First-principles data

Q: What does r²SCAN+D3(BJ)-ATM give for cubic KAg3TiSe4 (space group P-43m, No. 215)?
A: The theoretical band gap is 1.59 eV.

Task: estimate the HISS result for trigonal ZrSn3SSe7 (space group P3m1, No. 156).
Answer: theoretical band gap 1.34 eV

Task: estimate the PBEsol result for orthorhombic TiRuAgPt (space group Pmmm, No. 47).
Answer: theoretical band gap 0.00 eV

Q: What does r2SCAN give for cubic Na2PdH6 (space group Fm-3m, No. 225) (ε = +3% along [001], all other strain components zero)?
A: The theoretical band gap is 3.21 eV.

Q: What does HSEsol give for orthorhombic BaMg2O3 (space group Immm, No. 71) (-2.25% (010) biaxial strain, out-of-plane dimension fixed)?
A: The theoretical band gap is 4.59 eV.

Task: estimate the HSE06 result for ScTiN (space group P3m1).
Answer: theoretical band gap 0.00 eV

Q: What does HSE12 give for monoclinic YZrAs2 (space group C2/m, No. 12)?
A: The theoretical band gap is 0.00 eV.

Task: estimate the evGW0@PBEsol result for tetragonal HgAl2Te4 (space group P-42m, No. 111).
Answer: theoretical band gap 1.51 eV